PBE predicts that Cs2HfTe3 (C2/c) (no spin) has a density of 4.90 g/cm³ and a cohesive energy of 3.55 eV/atom.
r2SCAN gives orthorhombic La6OsInPb (No. 71) an energy of formation of -0.41 eV/atom.